Pr2Th3 (R-3m, no. 166) was studied in r2SCAN, for the best-conducting or the mean polarisation, where its lowest plasmon energy for the most conductive or the average polarisation equals 11.75 eV. Ba3Ta4O12 (Im-3m, no. 229) (wavelength: 633, thickness: 10) was studied in PBEsol, for the best-conducting or the mean polarisation, where its lowest plasmon energy for the most conductive or the average polarisation equals 1.80 eV.